| Formula | Case | Functional | Remark | Core-level Si 2p3/2 binding energy (from the vacuum level of the adsorbate-free surface, calibrated to one measured line) [eV] | Core-level Si 2p3/2 binding-energy shift (relative to the substrate's own line) [eV] | Initial-state part of the Si 2p3/2 shift (relative to the substrate's own line) [eV] | Final-state (screening) part of the Si 2p3/2 shift (relative to the substrate's own line) [eV] |
|---|---|---|---|---|---|---|---|
| bare Si(100) slab with p(2×2) dimer buckling | surface Si atom (bonded to 3 Si, and to Co of the adsorbate; 0.3 Å below the adsorbate-free surface's top heavy atom) beside intact adsorbed Co(CO)3(NO), coverage 0.85 per nm² | r2SCAN ΔSCF on r2SCAN+rVV10 geometries | its lab check passed, but had no case like this | 104.03 | -0.22 | -0.11 | -0.11 |